First-principles data

C24H18N6 (space group P-1), under biaxial strain of +2.4% in the (010) plane / r2SCAN+rVV10 / calculated energy gap 0.22 eV